HSEsol gives monoclinic Mg3Zn5Mo8O31(O2) [Pm] a formation energy of -1.96 eV atom⁻¹.

r²SCAN gives trigonal Mg30Zn8ZrO40 [P3] a formation energy of -2.64 eV atom⁻¹.

r2SCANh gives double perovskite La2CuRhO6 a formation energy of -2.34 eV atom⁻¹.

r2SCAN+U+rVV10 gives CoMoTeO6 [P21212] a formation energy of -1.55 eV atom⁻¹.

r²SCAN gives trigonal CoGa5(BO3)6 [P-3] a formation energy of -2.26 eV atom⁻¹.

r²SCAN predicts that tetragonal K7CuTa8O24 [P4mm] has a formation energy of -2.82 eV atom⁻¹.

r²SCAN predicts that trigonal Ta2Nb2C3As2 [P-3m1] has a formation energy of -0.53 eV atom⁻¹.

r²SCAN predicts that Ni4TiGeRe4Te2O28 [P312] has a formation energy of -1.61 eV atom⁻¹.

r2SCAN+rVV10 gives hexagonal Sr5AuBi3 [P63/mcm] a formation energy of -1.09 eV atom⁻¹.

revTPSS predicts that trigonal W2Cr3Ga [P-3m1] has a formation energy of 0.01 eV atom⁻¹.

r²SCAN predicts that orthorhombic WMo2Ni3Pd3 [Pmmn] has a formation energy of -0.02 eV atom⁻¹.

r²SCAN gives FePt2Cu [P4/mmm] a formation energy of -0.31 eV atom⁻¹.

r²SCAN gives rhombohedral Sc4Zr5C6N2HF [R3m] a formation energy of -1.41 eV atom⁻¹.

r²SCAN gives orthorhombic silver(II) sulphate [Pnma] a formation energy of -1.01 eV atom⁻¹.

r²SCAN predicts that rhombohedral Ti4GaC3Te [R3m] has a formation energy of -0.76 eV atom⁻¹.

r²SCAN gives tetragonal TaPd6Al [P4/mmm] a formation energy of -0.59 eV atom⁻¹.

r²SCAN gives orthorhombic TKP [Pnma] a formation energy of -2.39 eV atom⁻¹. Measurements on K3PO4 (Pnma) find a formation enthalpy of -1950.2 kJ/mol (298.15 K).

r²SCAN gives triclinic Ba7Sr16MgFe16N32 [P1] a formation energy of -0.65 eV atom⁻¹.

r²SCAN gives hexagonal Ba3Si2O7 [P63/mmc] a formation energy of -3.20 eV atom⁻¹.

r²SCAN predicts that triclinic Ba9Nb10O30 [P-1] has a formation energy of -3.12 eV atom⁻¹.

r2SCAN+rVV10 predicts that orthorhombic YRhO3 [Cmcm] has a formation energy of -2.48 eV atom⁻¹.

r²SCAN gives monoclinic lithium tetrasilicate [P21/c] a formation energy of -2.88 eV atom⁻¹.

r²SCAN predicts that tetragonal Li7BiSe2 [I4/mmm] has a formation energy of -1.08 eV atom⁻¹.

r2SCAN+rVV10 predicts that monoclinic SbAsO5 [C2] has a formation energy of -1.31 eV atom⁻¹.

r2SCAN+rVV10 predicts that tetragonal CuHgBeGaTe4 [I-4] has a formation energy of -0.30 eV atom⁻¹.

HSE predicts that Y2AlBN4 [I-4] has a formation energy of -1.15 eV atom⁻¹.

r²SCAN gives tetragonal Ta4WGe3 [I4/mcm] a formation energy of -0.32 eV atom⁻¹.

r2SCAN+rVV10 predicts that cubic copper selenophosphate [P-43m] has a formation energy of -0.16 eV atom⁻¹.

r2SCAN+rVV10 gives trigonal Mo2Te3Se [P3m1] a formation energy of -0.40 eV atom⁻¹.

GGA-PBEsol predicts that orthorhombic Ta11CrGe24 [C222] has a formation energy of -0.29 eV atom⁻¹.

r²SCAN predicts that orthorhombic LiZn2BO4 [Pmn21] has a formation energy of -2.08 eV atom⁻¹.

r²SCAN predicts that monoclinic Cs2ZnGeSe4 [C2] has a formation energy of -1.02 eV atom⁻¹.